First-principles data

When NbPo2 (P6_3/mmc, #194) (spin polarisation off) is calculated with r²SCAN+rVV10, the average volume per atom is 29 A^3/atom. When AgPb2Nb3O10 (P3m1) is calculated with DFT (r2SCAN), the average volume per atom is 14 A^3/atom.